Simulation summary

[r2SCAN+rVV10] Ta3Te4 (space group P63/m): density = 9.73 g/cm³, energy above competing phases = 54 meV/atom, cohesive energy = 5.35 eV/atom, states at Fermi level = 0.41 per eV per atom
[r2SCAN+U] MnFeO2 (space group I-42d) (remark: the magnetic order is undecided): net moment = 0.25 μB/atom
[r2SCAN+U] Bi4Ni4O11 (space group Pnma): bulk modulus = 102 GPa
[r2SCANh] SrCu2O4 (space group I41/a): electronic permittivity = 6.66, lowest optical vibration at Γ = 149 cm⁻¹, highest vibration at Γ, with the longitudinal shift = 715 cm⁻¹